Calculated properties

low-density amorphous InGaZnO4 (5.24 g/cm³), Zn atom (neighbours O at 1.93, 1.94 and 1.99 Å; H at 1.72 Å; nearest metal Zn at 2.88 Å; 1.72 Å from the defect) at an O vacancy holding two H (charge 0; as two H on metals; the missing O was bonded to 2 In and 2 Zn; nearest metals Zn at 2.1 Å, In at 2.2 Å, Zn at 2.6 Å, In at 3.2 Å and Ga at 3.4 Å) | HSE06 ΔSCF on r2SCAN geometries (remark: not checked against measurements; a learned potential made the glass; includes a lasting rearrangement of the glass) | Zn 2p BE shift vs. mean Zn BE of the defect-free film -0.12 eV
a 3-layer stack of WS2 in AbA BcB AbA stacking, sites lettered from the bottom, anions in capitals, doped by two symmetric gates, carriers at 300 K, atoms held fixed, steps are vacuum above minus below, each extrapolated to the plane midway between the outermost atoms | rev-vdW-DF2 (remark: the same calculation in r2SCAN+rVV10 missed its lab check) | electrostatic potential step at ne = 3×10¹³ cm⁻² 0.0 mV